First-principles data

Q: What does GGA-PBEsol give for perovskite SrTiO3 with 3 Ba for Sr in 4 formula units (lowest arrangement found, stress-free, space group Pm, pseudocubic axes a ≤ b ≤ c) (remark: the same calculation in r2SCAN+rVV10 missed its lab check; a lower form of the perovskite cell exists; the cell is polar, so this may be a frozen ferroelectric's response; omits the quantum motion that keeps real SrTiO3 non-polar)?
A: The soft-mode frequency along a is 125 cm-1, the soft-mode frequency along b is 156 cm-1, the soft-mode frequency along c is 156 cm-1, the soft-mode share of the ionic permittivity along a is 0.10, the soft-mode share of the ionic permittivity along b is 0.21 and the soft-mode share of the ionic permittivity along c is 0.21.

Q: What does r²SCAN give for a N–Si defect pair (N_i–Si_Hf) in monoclinic hafnium oxide (O site (4 × Hf, 2.14–2.25 Å), q = -1)?
A: The Bader charge of O (one atom 1.9 Å from the defect's centre) is -0.91 e, the Bader charge of O (mean over 2 atoms 2.1 Å from the defect's centre) is -1.48 e, the Bader charge of O (one atom 2.4 Å from the defect's centre) is -1.47 e, the Bader charge of O (one atom 2.5 Å from the defect's centre) is -1.27 e, the Bader charge of O (one atom 2.6 Å from the defect's centre) is -1.29 e and the Bader charge of O (one atom 2.8 Å from the defect's centre) is -1.32 e.

Task: estimate the r2SCAN-D4//ωB97X-D3(BJ) result for the gas-phase dissociative electron attachment e⁻ + HfCl2(NEt2) → HfCl2 + NEt2⁻ (remark: not checked against measurements).
Answer: thermochemical threshold energy at 0 K 3.52 eV

Q: What does r²SCAN give for an O vacancy in amorphous In-Ga-Zn oxide (In:Ga:Zn = 3:2:1) (174-atom sample no. 7) (remark: a learned potential made the glass; not checked against measurements)?
A: The long-range migration barrier from the deepest site (charge +2) is 1.07 eV.

Q: What does DD-PBE0 + transition-state theory with r2SCAN prefactors give for an O vacancy occupied by two H in amorphous In-Ga oxide with In:Ga = 1:2 (site-averaged value) (remark: a learned potential made the glass; not checked against measurements; a larger cell would probably lower r2SCAN's barrier at some sites)?
A: The log10 of the lowest-barrier hop's rate per second (charge 0, from two H on metals to one H on metal and a hydroxyl, at 100 °C) is -3.9, the log10 of the lowest-barrier hop's rate per second (charge 0, from two H on metals to one H on metal and a hydroxyl, at 250 °C) is 1.0 and the log10 of the lowest-barrier hop's rate per second (charge 0, from two H on metals to one H on metal and a hydroxyl, at 400 °C) is 3.7.

Task: estimate the harmonic transition-state theory on optB88-vdW//rev-vdW-DF2 result for the reaction Mo((CH3)3CN)(NH3)* → Mo((CH3)3CN)* + NH3* on Mo/N-terminated β-Mo2N(001) (remark: the same calculation in rev-vdW-DF2 missed its lab check on barriers; the program warned about an electronic state).
Answer: log10 of the backward rate constant in s⁻¹ (300 °C, per site at unit coverages) 6.0

Task: estimate the RPBE result for oxygen vacancy (V_O) close to the interface between amorphous ZrO2 and amorphous SiO2 (5.4 Å into the amorphous SiO2 from interface 1, total charge 0, reaction: Si-Si + H2 → Si-H + H-Si) (remark: one path at one site in one model; may include a change elsewhere in the stack; not checked against measurements).
Answer: forward barrier 2.22 eV, reverse barrier 1.90 eV and reaction energy (final less initial state) 0.33 eV

Q: What does rev-vdW-DF2//PBE0-D3(BJ) give for the gas-phase reaction SiCl3N(CH3)2 → SiCl3N(CH2)(CH3) + H (remark: not checked against measurements)?
A: The reaction enthalpy at 298 K is 384.5 kJ/mol.